DFT results

formula	symmetry	case	functional	remark	result
ordered Sc0.5Al0.5N	I4_1/amd	-4.5% biaxial strain in the (110) plane, other dimensions held	mBEEF	-	strain energy 85.72 meV/atom; half-trace of the in-plane stress tensor (compression negative) -33.90 GPa
COTe	R3m	-	HSE06+D3	doubtful: two programs disagree under rev-vdW-DF2	volume 30.2 Å^3/atom
GaCa3N	Pm-3m	-	vdW-DF3-opt1	-	volume 22.2 Å^3/atom
CdN2F2	C2/m	-	PBEsol+D3(BJ)	-	volume 14.5 Å^3/atom